We ran r2SCAN meta-GGA on the pair of substitutional As on the Si site and off-centre substitutional C on the Ni site in NiSi (space group Pnma) (MnP structure, 96-atom host supercell, relaxed distance 1.97 Å, ideal site distance 2.26 Å, no common host neighbors, C with 3 Si and 1 Ni neighbors) and found that its d<sub>min</sub>(C-Si) is 1.88 Å and its off-center displacement of C is 0.96 Å.